{"compound": "(2×2)-O_fcc/Ir(111) at θ_O = 0.25", "system": "surface Ir atom (bonded to O and 9 Ir, and to C and Co of the adsorbate; 1.2 Å below the adsorbate-free surface's top heavy atom) beside intact adsorbed Co(CO)3(NO), coverage 0.98 × 10¹⁴ cm⁻²", "method": "RPBE ΔSCF on r2SCAN+rVV10 geometries", "remark": "its lab check passed, but had no case like this; partly dissociated, with a bond stretched by over 18%; at best metastable, as a reacted form is lower", "Ir 4f7/2 core-level binding energy relative to EF (calibrated against one experimental peak) [eV]": 60.91, "binding energy offset of the iridium 4f7/2 photoemission peak from the substrate's own peak [eV]": 0.10}